Calculated properties

monoclinic HfZr2TaSe8 in C2/m, monoclinic, Zr_i[0] center, 24-atom supercell, referenced to the pure elements by r2SCAN (remark: doubtful: it includes the strain energy of another functional's geometry) → energy of formation -1.70 eV
L12-ordered Au3Cu, W_Au center, 1 out of 24 by PBEsol → density of states N(E) averaged over approximately EF ± 0.4 eV 0.417 states/eV per atom
cubic V4CoOs3 in Im-3m, cubic by PBEsol → mass per unit volume 13.27 g/cm³, ⟨dNN⟩ 2.568 Å, length of lattice vector a 5.930 Å, mean interatomic distance between cobalt and its 8 nearest neighbouring atoms 2.568 Å, mean interatomic distance between osmium and its 8 nearest neighbouring atoms 2.568 Å
monoclinic HfTi3Ni3Si5 in Pm, monoclinic by r2SCAN → length of lattice vector a 6.610 Å, unit cell dimension b 3.507 Å, c-axis lattice parameter 7.425 Å
D022 TaAl3 in I4/mmm, tetragonal, Nb_Al center (site 1 of 2), 1 out of 27 by r2SCAN → length of lattice vector a 3.867 Å, c-axis lattice parameter 8.456 Å, average bond length at the dopant site (12 nearest neighbors) 2.841 Å, relative variation of the volume per atom 1.051 %
orthorhombic ZrCoSi3 in Cmmm, orthorhombic by HSE06 → density of states N(E) averaged over approximately EF ± 0.4 eV 0.237 states/eV per atom
ScAlO3 perovskite, Ni_Al center, 1 out of 8 by WC (remark: doubtful) → calculated maximum bandgap in the neighbourhood of the Fermi energy 2.138 eV
MgCdSTe in R3m, (11-20) surface, 6.5 Å film by HISS+SOC → CBM depth below vacuum 3.27 eV
tetragonal Sr6CSeCl6 in P4/mmm, tetragonal, V_Cl[0] center (site 1 of 3), 28-atom supercell, referenced to the pure elements by PET-OMat-S (machine-learned potential) → energy of formation 4.55 eV
cubic Sc3InO in Pm-3m, cubic, V_In[0] center, 35-atom host supercell by r2SCAN → mean radial shift ⟨Δr⟩ of the defect's first neighbours (negative if inward) 0.004 Å, largest displacement of a host atom 0.027 Å
triclinic P2S7 in P-1, triclinic, V_S[0] center (site 1 of 7), 36-atom host supercell by LDA → calculated maximum bandgap in the neighbourhood of the Fermi energy 1.644 eV, calculated E_LUMO − E_HOMO 1.644 eV
orthorhombic Fe3Ni5 in Cmmm, orthorhombic, Cu_Fe center (next to 4 Fe and 8 Ni), 1 out of 12 by r2SCAN → length of lattice vector a 7.021 Å, unit cell dimension b 7.103 Å, c-axis lattice parameter 3.534 Å, average bond length at the dopant site (12 nearest neighbors) 2.503 Å, relative variation of the volume per atom -0.043 %
tetragonal BaMgAu(101) surface in P4/nmm, tetragonal, 11.9 Å slab by r²SCAN+SOC → density of states N(E) averaged over approximately EF ± 0.2 eV 0.732 states/eV per atom
tetragonal CaRuBN in P4/nmm, tetragonal, P_N center, 1 out of 8 by HSE06 → substitutional energy -1.65 eV
monoclinic SrMg4In8 in C2/m, monoclinic, In_Mg[0] center, 26-atom supercell, referenced to the pure elements by MACE-MPA-0 (machine-learned potential) → energy of formation 0.32 eV
MgGa2S2Se2 in P1 by LDA → directional harmonic mean hole mass ⟨1/mh*⟩⁻¹ 0.493 m0
trigonal MnS2O6F2 in P-3, trigonal, 2D sheet, 1-layer-thick film by mTASK → net magnetization 0.45 μ_B/atom
tetragonal ZrRuAu2 in P4/mmm, tetragonal by MVS (remark: doubtful) → density of states N(E) averaged over approximately EF ± 0.4 eV 0.258 states/eV per atom
hexagonal AuCu3 in P63/mmc, hexagonal, Ni_Cu center, 1 out of 18 by r²SCAN+rVV10 → density of states N(E) averaged over approximately EF ± 0.4 eV 0.337 states/eV per atom
MgMnZn4Se6 in P-6 by PBEsol (remark: doubtful: the cell and its end members may not have kept one structure) → E_mix (ref. MgMn5Se6 and MgZn5Se6, both P-62m) -2.780 meV/atom
rhombohedral SrTiO3 in R-3c, rhombohedral, La_Sr center, 1 out of 8 by MACE-MPA-0+D3(BJ) (machine-learned potential) → substitutional energy -1.47 eV
rhombohedral BaNi3(11-20) surface in R-3m, rhombohedral, 6.1 Å slab by r2SCAN → ⟨dNN⟩ 2.464 Å, geometric slab thickness excluding atomic radii 4.818 Å, shortest nearest-neighbor distance 2.307 Å
rhombohedral LaPd2Ga(11-20) surface in R-3m, rhombohedral, 13.1 Å slab by HSE06 (remark: doubtful: it includes the strain energy of another functional's geometry) → γ_surf 1.14 J m-2
monoclinic Sc5SbSe5(100) surface in C2/m, monoclinic, 17.3 Å slab by TM → density of states N(E) averaged over approximately EF ± 0.2 eV 0.452 states/eV per atom